First-principles data

At the PBEsol on HSE06 geometries level, an Au substitutional complexed with the H interstitial in diamond cubic Si (charge -1, spin 1/2, about C1 symmetry, nucleus: Si with 3 Si at 2.32 to 2.34 Å, 1 H at 2.40 Å and 1 Au at 2.41 Å, 4.08 Å from the atom with the most spin) shows a ∫(ρ↑ − ρ↓) dV over the atom's Voronoi cell of 0.011 electrons.
At the HSE level, P on Si's site in β-Si3N4 in P63/m (charge 0, spin 1/2, about C1 symmetry, nucleus: Si with 4 N at 1.72 to 1.74 Å, 3.15 Å from the atom with the most spin) (remark: this charge is never the stable one) shows a ∫(ρ↑ − ρ↓) dV over the atom's Voronoi cell of 0.039 electrons, a net s-electron spin within the atom's projector augmented-wave sphere of 0.014 electrons, an integrated p spin density inside the atomic PAW sphere of 0.022 electrons and a d-projected spin magnetization within the atom's PAW sphere of 0.003 electrons.
At the DD-PBE0 on HSE06 geometries level, interstitial C next to interstitial F in 4H-SiC in P63mc (4H polytype, charge -2, spin 1/2, about Cs symmetry, nucleus: Si with 4 C at 1.80 to 1.93 Å and 1 F at 1.91 Å, 1.8 Å from the atom with the most spin, mean of 2 alike) shows a ∫(ρ↑ − ρ↓) dV over the atom's Voronoi cell of 0.033 electrons.
According to HSE, F on O's site next to F on O's site in α-quartz SiO2 in P3221 (charge +1, spin 1/2, about C1 symmetry, nucleus: F with 2 Si at 1.68 to 1.86 Å, part of the defect, 4.56 Å from the atom with the most spin) (remark: this charge is never the stable one) has a ∫(ρ↑ − ρ↓) dV over the atom's Voronoi cell of 0.001 electrons.
According to PBEsol on HSE06 geometries, Ge substituting for N in 2H-AlN (charge 0, spin 1/2, about C1 symmetry, nucleus: Al with 4 N at 1.87 to 1.90 Å, 4.83 Å from the atom with the most spin) has a ∫(ρ↑ − ρ↓) dV over the atom's Voronoi cell of 0.007 electrons.
According to DD-PBE0 on HSE06 geometries, P on O's site in MgO in Fm-3m (charge +1, spin 1, about D3d symmetry, nucleus: P with 6 Mg at 2.35 Å, part of the defect and with the most spin) has a ∫(ρ↑ − ρ↓) dV over the atom's Voronoi cell of 1.200 electrons.
At the r2SCAN on HSE06 geometries level, a C vacancy in C in Fd-3m, no. 227 (charge +1, spin 1/2, about C2v symmetry, nucleus: C with 4 C at 1.50 to 1.56 Å, 1.5 Å from the atom with the most spin, mean of 4 alike) shows a ∫(ρ↑ − ρ↓) dV over the atom's Voronoi cell of -0.005 electrons.
According to HSE, F substituting for O complexed with the F interstitial in GaInO4Zn in P2/m, no. 10 (Ga and Zn ordered in rows, charge +1, spin 1/2, on the O site with 2 Ga and 2 Zn at a mean 1.99 Å, about C1 symmetry, nucleus: Ga with 5 O at 1.89 to 2.09 Å, 3.5 Å from the atom with the most spin) has a ∫(ρ↑ − ρ↓) dV over the atom's Voronoi cell of -0.002 electrons, a net s-electron spin within the atom's projector augmented-wave sphere of -0.003 electrons, an integrated p spin density inside the atomic PAW sphere of -0.003 electrons and a d-projected spin magnetization within the atom's PAW sphere of 0.003 electrons.
At the DD-PBE0 on HSE06 geometries level, a Hf monovacancy in ferroelectric orthorhombic HfO2 (charge -3, spin 1/2, about C1 symmetry, nucleus: Hf with 7 O at 2.00 to 2.27 Å, 2.12 Å from the atom with the most spin) (remark: this charge is never the stable one; the electron may be partly the host's own) shows a ∫(ρ↑ − ρ↓) dV over the atom's Voronoi cell of -0.009 electrons.
According to DD-PBE0 on HSE06 geometries, Cu substituting for Ti in anatase (O2Ti) (charge +1, spin 2, about Cs symmetry, nucleus: Ti with 6 O at 1.84 to 2.28 Å, 3.32 Å from the atom with the most spin) (remark: a lower, rearranged state exists) has a ∫(ρ↑ − ρ↓) dV over the atom's Voronoi cell of -0.037 electrons.
At the r2SCAN on HSE06 geometries level, B substituting for Si complexed with a Si monovacancy in zinc-blende GeSi (an ordered alloy, charge 0, spin 1/2, about Cs symmetry, nucleus: Ge with 4 Si at 2.40 to 2.41 Å, 4.0 Å from the atom with the most spin, mean of 2 alike) shows a ∫(ρ↑ − ρ↓) dV over the atom's Voronoi cell of 0.034 electrons.